monoclinic HfO2 [P21/c], vacancy of O, charge -1, spin 1/2, on the O site with 4 Hf at a mean 2.20 Å, about C1 symmetry, nucleus: Hf with 7 O at 2.04 to 2.26 Å, 5.75 Å from the atom with the most spin by HSE06 (remark: hardly checked against measurements for such a metal; the orbital term is left out, and may be large; the isotropic part lacks core polarization) → hafnium-177 hyperfine interaction tensor eigenvalue closest to zero 18.7 MHz, hafnium-177 hyperfine interaction tensor eigenvalue with the middle absolute value 20.0 MHz, largest-magnitude principal value of the ¹⁷⁷Hf hyperfine tensor 20.3 MHz
HfZrO4 [Pc], Ti on Hf's site, polar orthorhombic phase, Hf and Zr in alternate (001) planes, charge +1, spin 1/2, about C1 symmetry, nucleus: Hf with 7 O at 2.02 to 2.52 Å, 4.66 Å from the atom with the most spin by HSE06 (remark: hardly checked against measurements for such a metal; a lower, rearranged state exists; the isotropic part lacks core polarization) → hafnium-177 hyperfine interaction tensor eigenvalue closest to zero -0.45 MHz, hafnium-177 hyperfine interaction tensor eigenvalue with the middle absolute value -3.53 MHz, largest-magnitude principal value of the ¹⁷⁷Hf hyperfine tensor -3.62 MHz
tetragonal HfSiO4 [I41/amd, #141], B_Si, charge +1, spin 1, about C2v symmetry, nucleus: Hf with 8 O at 2.05 to 2.32 Å, 2.32 Å from the atom with the most spin, mean of 2 alike by HSE06 (remark: a lower, rearranged state exists; the isotropic part lacks core polarization) → hafnium-177 hyperfine interaction tensor eigenvalue closest to zero -5.05 MHz, hafnium-177 hyperfine interaction tensor eigenvalue with the middle absolute value -5.14 MHz, largest-magnitude principal value of the ¹⁷⁷Hf hyperfine tensor -6.13 MHz